1. Si2* → 2 Si* on Mo(321): harmonic transition-state theory on r2SCAN+rVV10//rev-vdW-DF2 (remark: the same calculation in rev-vdW-DF2 missed its lab check on barriers; an adsorbate's atoms are at most weakly bonded to each other) log10 of the forward rate coefficient in s⁻¹ at 200 °C 7.9, log10 of the forward rate coefficient in s⁻¹ at 300 °C 8.7, log10 of the forward rate coefficient in s⁻¹ at 400 °C 9.3
2. the reaction Ru(PF2)2(PF3)2* → Ru(PF2)(PF3)2* + PF2* on Ru(0001): harmonic transition-state theory on r2SCAN+rVV10//rev-vdW-DF2 (remark: the same calculation in rev-vdW-DF2 missed its lab check on barriers) log10 of the forward rate coefficient in s⁻¹ at 200 °C 9.8, log10 of the forward rate coefficient in s⁻¹ at 300 °C 10.3, log10 of the forward rate coefficient in s⁻¹ at 400 °C 10.7, log10 of the reverse rate coefficient in s⁻¹ per surface site at 300 °C, for unit coverages of the reacting species 11.3